Computed values

When DyPtSi [Pnma] is calculated with r2SCAN meta-GGA, the temperature coefficient of resistance (TCR) at room temperature is 0.36 % per K, the volume resistivity at 77 K is 6.3 μΩ·cm, the 8 nm wire resistivity at room temperature along the best of three axes is 34 μΩ·cm, the current-weighted MFP at room temperature is 5.8 nm, the τ_Drude (300 K) is 8.2 fs and the electron thermal conductivity ke at room temperature (WF law) is 21 W/(m·K).
When B2 FeTi is calculated with r2SCAN meta-GGA, the temperature coefficient of resistance (TCR) at room temperature is 0.41 % per K, the volume resistivity at 77 K is 0.55 μΩ·cm, the 8 nm wire resistivity at room temperature along the best of three axes is 34 μΩ·cm, the current-weighted MFP at room temperature is 37 nm, the τ_Drude (300 K) is 52 fs and the electron thermal conductivity ke at room temperature (WF law) is 110 W/(m·K).